Task: estimate the RPBE//r2SCAN+rVV10 result for the reaction NH3 → NH2* + H* (dissociative adsorption) on clean (111) surface of Pt (1.07 nm² surface cell) (remark: r2SCAN+rVV10 missed its lab check on barriers; its electronic state is in doubt).
Answer: E_a from the adsorbed state 1.38 eV, relative energy of the transition state (zero = separated reactants) 0.80 eV and reverse activation energy 0.15 eV

Q: What does LDA give for wz-Al0.67Sc0.33N:Mg,Si with 2.08% Mg and 2.08% Si as percentages of all cation sites (zero stress, single Al30Sc16SiMgN48 SQS, homogeneous polarization switching via the nonpolar h-BN-like phase) (remark: not checked against measurements)?
A: The barrier height for polarization switching is 48.7 meV per formula unit, the E_reversed − E_initial (dopants fixed in place) is 6.1 meV per formula unit and the spontaneous polarization P_s (half the switched charge along c) is 109.3 μC/cm².

Q: What does r2SCAN on HSE06 geometries give for vanadium replacing Si next to F replacing C in 4H-silicon carbide (4H polytype, charge +1, spin 3/2, on the hexagonal site of C and the quasi-cubic site of Si, about C1 symmetry, nucleus: C with 3 Si at 1.85 to 1.86 Å and 1 V at 2.03 Å, 2.03 Å from the atom with the most spin) (remark: this charge is never the stable one; a state with opposed spins is lower; the ground state is unsure)?
A: The Voronoi atomic spin population ρ is -0.009 electrons.

Task: estimate the r2SCAN on r2SCAN+rVV10 geometries result for the reaction Ge-Se + H2O → Ge-OH + H-Se of one molecule with one Ge-Se bond in amorphous phase of GeSe (at one 2.47 Å bond picked as typical, with the attacked Ge bonded to 2 Se and 2 Ge, and the leaving Se to 3 Ge at angles of 111° and 116° to the bond) (remark: barely checked against measurements; a learned potential made the glass; probably about 0.2 eV too low, to judge by coupled cluster on molecules).
Answer: energy of the transition state with respect to the separated reactants (free molecule and glass) 1.70 eV and barrier to reaction from the molecule's energetically most favourable state beside the bond 1.69 eV